Formula & Space group & System & Method & Remark & Result \\
\hline
H-precovered Si(001)-(2×1), reaction site excepted, with one Ga atom in the subsurface directly under the site & - & reaction B2H6(g) → BH3* + BH3(g) (dissociative adsorption) at the two atoms of one dimer (bare Si and bare Si), 2.36 nm² simulation cell & HSE06-D3(BJ)//r2SCAN+rVV10 & r2SCAN+rVV10 missed its lab check on barriers; a lower path may exist; no saddle was found & E$_{a}$ from the adsorbed state 1.66 eV; overall reaction barrier, maximum energy rise from any state to a subsequent state, including product desorption 1.66 eV \\
acetic acid adsorbed on GaN(0001), with NH2 on three in four of the top Ga atoms and NH3 on the rest & - & coverage 0.95 × 10¹⁴ cm⁻², molecular state & RPBE-D3//r2SCAN+rVV10 & not checked against measurements; the slab has an unscreened polarization field; at best metastable, as a reacted form is lower in r2SCAN+rVV10 & adsorption energy (negative if bound) -0.56 eV \\
HCO* → CO* + H* over Rh(111) with a CO precoverage of 6.0 per nm² & - & periodic surface cell of 1.01 square nanometres & RPBE//rev-vdW-DF2 & - & activation energy from the adsorbed reactant 0.47 eV; E$_{TS}$ − E(separately adsorbed products) 1.48 eV; ΔΔE_TS (covered − clean, each vs. gas phase) 0.22 eV \\
Ba_i in amorphous SiO$_{2}$ & - & +2 charge state, Fermi level at the middle of the gap, averaged over supercells using the most stable site in each & HSE06 on r2SCAN geometries & not checked against measurements; a learned potential made the glass & solution energy relative to a free Ba atom -4.98 eV \\
atomic H adsorbed on Mo(110) precovered with 2.9 (CH3)3CN per nm² & - & 1.75 nm² cell & optB88-vdW//rev-vdW-DF2 & the same calculation in rev-vdW-DF2 missed its lab check on clean surfaces & formation energy E$_{f}$ with respect to gaseous H$_{2}$ -0.73 eV \\
polar orthorhombic ZrO$_{2}$ (space group 29) with a cation-site Ti fraction of 3.12% & - & no applied stress, Zr$_{31}$TiO$_{64}$ quasirandom supercell (one configuration), homogeneous reversal via polar-spacer layer interchange & r2SCAN & the same calculation in r2SCAN+rVV10 missed its lab check; another path to the same state is lower; real films switch at far lower fields & intrinsic coercive field from max. dE/dP along the path, forward switching 12.1 MV/cm; intrinsic coercive field from max. dE/dP along the path, backward switching 12.2 MV/cm \\
In-Ga-O in the amorphous phase (In:Ga at. ratio 1:1) & - & O atom (neighbours Ga at 1.88 Å (which has 5 O), In at 2.14 Å (6 O), In at 2.35 Å (6 O), In at 2.50 Å (6 O)), lower-energy rearrangement of defect-free quenched sample 2, with a broadening of 1 eV, photon energies calibrated to the peak measured for ZnO & LAK with a full core hole on r2SCAN geometries & such values missed their lab check; a learned potential made the glass & X-ray absorption onset E$_{onset}$ at the O K edge (0.25 Mb criterion) 531.70 eV; O K-edge absorption centroid position in the 528–548 eV window 538.57 eV; E$_{peak}$ (O K-edge XAS, peak 1 of 3) 533.8 eV; O K-edge absorption peak energy (2nd of 3 peaks) 539.1 eV; photon energy at the 3rd of 3 O K-edge absorption maxima 546.5 eV \\
gaseous ZrCpBr & - & name: bromo(cyclopentadienyl)zirconium & ωB97X-D3(BJ) & - & E$_{ZPE}$ 2.299 eV \\
amorphous InGaZnO$_{4}$ & - & O atom (of those within 4 Å) whose 1s level changes most at an O vacancy (charge 0) & r2SCAN with half a core hole & such values missed their lab check; a learned potential made the glass; some sites may ionize in a larger cell; some sites include a lasting rearrangement of the glass & mean O K-edge absorption centroid energy of the 4 O atoms bonded to 1 In and 2 Ga (window 528–548 eV, broadening 1 eV, energy scale calibrated to the measured peak of ZnO) 538.88 eV; site-averaged O K-edge XANES centroid for O coordinated by 1 In + 1 Ga + 1 Zn (7 sites, range 528–548 eV, broadening 1 eV, aligned to the experimental ZnO peak) 538.62 eV; site-averaged O K-edge XANES centroid for O coordinated by 1 In + 1 Ga + 2 Zn (5 sites, range 528–548 eV, broadening 1 eV, aligned to the experimental ZnO peak) 538.68 eV; mean O K-edge absorption centroid energy of the 4 O atoms bonded to 1 In and 3 Zn (window 528–548 eV, broadening 1 eV, energy scale calibrated to the measured peak of ZnO) 538.40 eV; O K-edge XANES onset energy shift with respect to the same atom in the defect-free host, 64-site average -0.32 eV; displacement of the oxygen K-edge absorption threshold energy from the same atom's defect-free value, minimum over 64 sites -1.43 eV \\
clean TiN(100) surface & - & reaction RuCp2 → C10H9Ru* + H* (by C-H scission, with the H going to the surface's N; RuCp2 = bis(cyclopentadienyl)ruthenium) at a full inhibitor layer of butanethiol (bound by BuSH → C4H9S* + ½ H2; 5.6 per nm²), less one molecule per cell,, 1.78 nm² periodic slab model & rev-vdW-DF2//r2SCAN+rVV10 & not checked against measurements; a higher saddle may lie on the way; an unconfirmed saddle; other bonds change too; the reference layer relaxed to a lower form & energy of the transition state with respect to the separated reactants 3.46 eV; activation barrier relative to the adsorbed state 3.93 eV; change in transition-state energy due to the inhibitor (inhibited − uninhibited, most favorable site on each) 3.04 eV \\
Si(110) with adsorbed H covering the rest of the surface & - & band of the Si-H stretch of SiH bonded to three Si (one mode per cell) at the reacting site before the step SiH3CH3(g) → SiH2CH3* + H* (at two bonded surface atoms (bare Si and bare Si)), slab model with a cell area of 1.3 nm² & rev-vdW-DF2 & - & harmonic frequency ω 2082 1/cm \\
β-Si3N4 & P63/m & C on Si's site next to Mg on Si's site, charge -2, C1 symmetry, local vibrational mode: the 3rd highest of 3 found about its light atoms, mostly of atoms other than the defect's C, in a phonon gap & r2SCAN & its lab check passed, but had no case like this; further local modes may be missing & ¹²C→¹³C isotope shift of the harmonic frequency for the defect's C atom -1.4 1/cm \\